Simulation summary

When gaseous HCOCl (name: formyl chloride) is calculated with PBE0-D3(BJ)//ωB97X-D3(BJ) (remark: not checked against measurements), the adiabatic electron affinity (the anion is in loosely held pieces) is 0.60 eV and the anion vertical detachment energy (the anion is in loosely held pieces) is 3.25 eV.
We ran ωB97M-V//ωB97X-D3(BJ) on gaseous CH3CH2OSi(CH2CH2CH2)(OCH2CH3)2 (remark: not checked against measurements) and found that its adiabatic electron affinity (the anion is rearranged) is 1.31 eV.
When gaseous Si(iBu)Cl3 (name: trichloro(isobutyl)silane) is calculated with B2GP-PLYP-D3(BJ)//ωB97X-D3(BJ), the adiabatic electron affinity is 0.27 eV.
When gaseous MnBr(CO)2 (name: bromodicarbonylmanganese) is calculated with B2GP-PLYP-D3(BJ)//ωB97X-D3(BJ) (remark: not checked against measurements; spin-contaminated; a ground state's spin is unsure), the adiabatic electron affinity is 1.58 eV.
When gaseous Ge(NMe2) (name: (dimethylamido)germanium) is calculated with PBE0-D3(BJ)//ωB97X-D3(BJ) (remark: not checked against measurements; a ground state's spin is unsure), the adiabatic electron affinity is 0.38 eV and the anion vertical detachment energy is 0.65 eV.
When gaseous TiCpF (name: (cyclopentadienyl)fluorotitanium) is calculated with PBE0-D3(BJ)//ωB97X-D3(BJ) (remark: not checked against measurements; a ground state's spin is unsure), the adiabatic electron affinity is 0.49 eV and the anion vertical detachment energy is 0.50 eV.
When gaseous SiH3SiH2SiH2 is calculated with ωB97M-V//ωB97X-D3(BJ) (remark: not checked against measurements), the adiabatic electron affinity is 2.07 eV.
When gaseous Hf(OEt)4 (name: tetraethoxohafnium) is calculated with B2GP-PLYP-D3(BJ)//ωB97X-D3(BJ) (remark: not checked against measurements; the ion is at best metastable), the adiabatic electron affinity is -0.78 eV and the anion vertical detachment energy is 1.09 eV.
We ran ωB97M-V//ωB97X-D3(BJ) on gaseous (CH3)2CHNHCHNC(CH3)2 (remark: not checked against measurements) and found that its adiabatic electron affinity is 0.04 eV.
We ran PBE0-D3(BJ)//ωB97X-D3(BJ) on gaseous WO(OH) (name: hydroxooxotungsten) (remark: not checked against measurements; a ground state's spin is unsure) and found that its adiabatic electron affinity is 1.25 eV and its anion vertical detachment energy is 1.35 eV.
When gaseous ZrF4(thf) (name: tetrafluoro(tetrahydrofuran)zirconium) is calculated with B2GP-PLYP-D3(BJ)//ωB97X-D3(BJ) (remark: not checked against measurements; the ion is at best metastable; a dipole-bound anion wouldn't show in this basis), the adiabatic electron affinity is -0.21 eV.
We ran ωB97M-V//ωB97X-D3(BJ) on gaseous CF2CF2CN (remark: not checked against measurements) and found that its adiabatic electron affinity is 2.38 eV.